Simulation summary

Formula	System	Method	Transition-state N–N bond length for the bond being broken [Å]	ν‡ (magnitude of the imaginary frequency, fixed slab) [cm⁻¹]	Bader charge on the adsorbate in the transition state (net) [e]	E_ZPE(TS) − E_ZPE(IS) [eV]
the reaction N2O* → NO* + N* on Ru(0001) precovered with 1.9 (Cp) per nm²	1.59 nm² cell	rev-vdW-DF2	1.68	335	-1.29	-0.02
decomposition of adsorbed NH2NH to adsorbed NH2 and adsorbed NH on the Pt(111) surface	-	rev-vdW-DF2	2.36	281	-0.42	-0.17